Crystal & Symmetry & System & Functional & Magnetization M [Bohr magnetons per atom] \\
\hline
GdInN2 & R-3m, no. 166 & +3% biaxial (0001) strain at constant perpendicular cell length & WC & 1.75 \\
Fe6SnAs & P-6m2 & - & SCAN & 1.99 \\
MnFeCo3Ni3 & P-4m2, no. 115 & +2% equibiaxial strain in (001) & DFT-PBEsol & 1.48 \\
TiCrN2 & P4/mmm, no. 123 & fixed TiMoN2 cell & optB86b-vdW & 0.63 \\